Simulation summary

Crystal & Space group & Case & Functional & Remark & A_iso(²⁹Si) [MHz] & ²⁹Si anisotropic hyperfine parameter b (with A∥ = a + 2b) [MHz] \\
\hline
diamond cubic Si & Fd-3m & nearest-neighbor Va_Si–H_i pair, charge 0, spin 1/2, about Cs symmetry, nucleus: Si with 4 Si at 2.36 Å, 3.8 Å from the atom with the most spin & r2SCAN on HSE06 geometries & the isotropic part lacks core polarization & -29.9 & -4.83 \\
alpha-quartz SiO2 & P3221 & nearest-neighbor Va_O–Va_O pair, charge +1, spin 1/2, about C1 symmetry, nucleus: Si with 3 O at 1.62 to 1.64 Å and 1 Si at 2.41 Å, 2.41 Å from the atom with the most spin & HSE & this charge is never the stable one; the isotropic part lacks core polarization & -286 & -13.7 \\
beta-Si3N4 & - & nearest-neighbor H_i–H_i pair, charge -1, spin 1/2, about Cs symmetry, nucleus: Si with 4 N at 1.70 to 1.74 Å, 3.13 Å from the atom with the most spin & r2SCAN on HSE06 geometries & this charge is never the stable one; the isotropic part lacks core polarization & -121 & -6.51 \\
3C-SiC & F-43m & Va_Si center, 3C polytype, charge +1, spin 1/2, about C2v symmetry, nucleus: Si with 4 C at 1.86 to 1.90 Å, 3.72 Å from the atom with the most spin, mean of 4 alike & r2SCAN on HSE06 geometries & a lower, rearranged state exists; the state is in doubt; may be spin-contaminated; the isotropic part lacks core polarization & -16.3 & -0.73 \\